SrB₅C₂N₂H₃ (Cmc2₁); a calculation of effective masses (r2SCAN on HSE06's structure, without spin-orbit coupling); minimum directional electron effective mass: 0.37 m_0; electron effective mass in the heaviest direction: 1.21 m_0; electron density-of-states effective mass: 0.97 m_0; CB to CB+1 separation ΔE at the CBM k-point: 1.28 eV; minimum energy separation to the next conduction band for states near the CBM: 1.04 eV; energy of the lowest opposite-spin conduction state above the conduction band minimum: 0.00 eV
lanthanum silver oxide LaAgO₂ (R3̄m); r2SCAN; minimum directional electron effective mass: 0.63 m_0; electron effective mass in the heaviest direction: 0.98 m_0; CB to CB+1 separation ΔE at the CBM k-point: 2.07 eV; minimum energy separation to the next conduction band for states near the CBM: 1.94 eV; energy of the lowest opposite-spin conduction state above the conduction band minimum: 0.00 eV; minimum eigenvalue of the hole effective-mass tensor: 3.30 m_0
Ca₂₃HgSb₈B₈O₂₄ (P3); r2SCAN; minimum directional electron effective mass: 0.21 m_0; CB to CB+1 separation ΔE at the CBM k-point: 1.44 eV; minimum energy separation to the next conduction band for states near the CBM: 1.37 eV; energy of the lowest opposite-spin conduction state above the conduction band minimum: 0.00 eV; minimum eigenvalue of the hole effective-mass tensor: 1.50 m_0; m_h* along the heaviest direction: 17.51 m_0
BN (Fmm2); r2SCAN+rVV10; minimum directional electron effective mass: 0.22 m_0; electron effective mass in the heaviest direction: 2.25 m_0; energy of the lowest opposite-spin conduction state above the conduction band minimum: 0.00 eV; minimum eigenvalue of the hole effective-mass tensor: 0.67 m_0; m_h* along the heaviest direction: 1.94 m_0; absolute VBM offset between spin channels: 0.00 eV
InAsO₃ (Pnma); r2SCAN; minimum directional electron effective mass: 0.75 m_0; electron effective mass in the heaviest direction: 1.03 m_0; CB to CB+1 separation ΔE at the CBM k-point: 1.35 eV; minimum energy separation to the next conduction band for states near the CBM: 0.80 eV; energy of the lowest opposite-spin conduction state above the conduction band minimum: 0.00 eV; minimum eigenvalue of the hole effective-mass tensor: 1.80 m_0
Be₄MgSe₂S₃ (Imm2); r2SCAN+rVV10; minimum directional electron effective mass: 0.34 m_0; electron effective mass in the heaviest direction: 0.59 m_0; CB to CB+1 separation ΔE at the CBM k-point: 1.02 eV; minimum energy separation to the next conduction band for states near the CBM: 0.48 eV; energy of the lowest opposite-spin conduction state above the conduction band minimum: 0.00 eV; minimum eigenvalue of the hole effective-mass tensor: 0.22 m_0